Calculated properties

clean Ir(111), ordered monolayer of the carboxylic acid C7H6O2 (R-COOH → RCOO* + ½ H2, R = phenyl), coverage 5.24 molecules nm⁻², 2 per surface cell; r2SCAN+rVV10 on rev-vdW-DF2 geometries (remark: not checked against measurements); bare-surface work function Φ0 5.65 eV